First-principles data

RbKZnSn in P2<sub>1</sub>/m, monoclinic was studied in DFT (r2SCAN), where its conduction-band density-of-states effective mass equals 1.1 m_0, its effective density of states in the conduction band at room temperature equals 3.1e+19 per cm³, its energy offset of the second conduction band from the first equals 0.57 eV, its effective hole mass equals 1.3 m_0, its hole DOS mass m<sub>dh</sub> equals 2.2 m_0 and its VB effective density of states at room temperature equals 8.3e+19 per cm³. Within r2SCAN+rVV10, C<sub>14</sub>H<sub>11</sub>BrO<sub>2</sub>S in P2<sub>1</sub>, monoclinic is found to have a conduction-band density-of-states effective mass of 10 m_0, an effective density of states in the conduction band at room temperature of 8.3e+20 per cm³, an energy offset of the second conduction band from the first of 0.00 eV, an effective hole mass of 7.4 m_0, a hole DOS mass m<sub>dh</sub> of 8.0 m_0 and a VB effective density of states at room temperature of 5.7e+20 per cm³. Within r2SCAN+U, NaTi<sub>2</sub>(P<sub>2</sub>O<sub>7</sub>)<sub>2</sub> in P1, triclinic is found to have a conduction-band density-of-states effective mass of 10 m_0, an effective density of states in the conduction band at room temperature of 8.5e+20 per cm³, an energy offset of the next same-spin conduction band of 0.01 eV, an energy separation to the opposite-spin conduction band minimum of 0.00 eV, an effective hole mass of 23 m_0 and a hole DOS mass m<sub>dh</sub> of 8.7 m_0. NaScB<sub>2</sub>O<sub>5</sub> in P2<sub>1</sub>/c, monoclinic was studied in DFT (r2SCAN), where its conduction-band density-of-states effective mass equals 15 m_0, its effective density of states in the conduction band at room temperature equals 1.5e+21 per cm³, its energy offset of the second conduction band from the first equals 0.00 eV, its effective hole mass equals 12 m_0, its hole DOS mass m<sub>dh</sub> equals 14 m_0 and its VB effective density of states at room temperature equals 1.4e+21 per cm³.